DFT results

SrLaGaO4 (I4mm), Zn substituting for Ga, 1 in 5
functional: revTPSS
net magnetic moment of the simulation cell (spin only): 1 μ_B
maximum spin magnetic moment on a single atom: 0.137 μ_B